DFT results

Fe2Mo3O12 (space group Pbcn) by r2SCAN+U shifted to the HSE06 gap → index of refraction for a-polarized light (589 nm) 2.04, refractive index n along [010] at λ = 589 nm 2.06, refractive index along the c axis at 589 nm 2.05
SrIr2Sn2 (space group I4/mmm) by r²SCAN → volume 22.3 Å³ per atom
lithium thallium zirconium sulfide (LiTl₃Zr₂S₆) (space group C2/m, monoclinic) by HSE06 → calculated band-gap energy 1.51 eV
Sc2TiRh3 (space group P4/mmm) by r²SCAN → n(Sc 3d) per atom summed over filled states 1.8, E_F-referenced center of mass of the occupied Sc 3d partial DOS -2.77 eV, n(Ti 3d) per atom summed over filled states 2.7, E_F-referenced center of mass of the occupied Ti 3d partial DOS -2.99 eV, n(Rh 4d) per atom summed over filled states 8.4, E_F-referenced center of mass of the occupied Rh 4d partial DOS -3.20 eV
intermetallic VWMoRu (space group F4̄3m, cubic) by r²SCAN → volume 14.6 Å³ per atom
HfTi2GaC (space group P4/mmm) by r²SCAN → reflectance at a wavelength of 450 nm 56 %, reflectance at a wavelength of 550 nm 51 %, reflectance at a wavelength of 633 nm 45 %, reflectance at a wavelength of 650 nm 44 %
CoTi3Se6 (space group R-3) by r²SCAN → Co 3d PDOS at E_F (states/eV/Co atom) 0.31, Ti 3d PDOS at E_F (states/eV/Ti atom) 1.11, Se 4p PDOS at E_F (states/eV/Se atom) 0.089
RbMnP₂O₈ (space group P1̄, triclinic) by r2SCAN+U → E above hull 92 meV atom⁻¹, ρ 3.30 g/cm³
intermetallic Ag₂Zn (space group I4/mmm, tetragonal) by r²SCAN → shear modulus G 26.5 GPa, Young's modulus E 73.4 GPa, Poisson's coefficient ν 0.38, ρ 9.64 g/cm³, bulk modulus of elasticity 105 GPa, A_U 4.0
protactinium palladium silicide (Pa₃Pd₂Si₄) (space group C2/m, monoclinic) by r²SCAN → L* 77, CIELAB a* -1, yellowness (b*) 5, chroma in the CIE L*a*b* colour space 5
intermetallic La₃CuAg₂ (space group Cmmm, orthorhombic) by r²SCAN → interband part of Im ε(ω) at a photon energy of 0.5 eV 59, interband part of Im ε(ω) at a photon energy of 0.75 eV 32, interband part of Im ε(ω) at a photon energy of 1 eV 23, interband part of Im ε(ω) at a photon energy of 1.25 eV 19, interband part of Im ε(ω) at a photon energy of 1.5 eV 16, interband part of Im ε(ω) at a photon energy of 2 eV 12
RhCs₂Br₄F₂ (space group I4/mmm, tetragonal) by r2SCAN+rVV10 → net magnetization 0.11 μB/atom